orthorhombic Ag2CsI2Cl [Cmcm] by r2SCAN+rVV10 => chlorine 3p occupation number per atom 5.6, chlorine 3p band centre (filled states only, valence band top at zero) -2.82 eV
ScMgZn3 [Cmcm] by r2SCAN => scandium 3d occupation number per atom 2.3, band center ε_3d − EF of occupied Sc states -1.69 eV, zinc 3d occupation number per atom 10, band center ε_3d − EF of occupied Zn states -7.48 eV
cubic ZnNiCoV [F-43m] by r2SCAN => zinc 3d occupation number per atom 9.9, band center ε_3d − EF of occupied Zn states -7.33 eV
LaIr6Ge6 [P6/mmm] by r2SCAN => lanthanum 5d occupation number per atom 2.5, band center ε_5d − EF of occupied La states -3.70 eV, lanthanum 4f occupation number per atom 0.2, band center ε_4f − EF of occupied La states -2.36 eV, iridium 5d occupation number per atom 8.1, band center ε_5d − EF of occupied Ir states -3.19 eV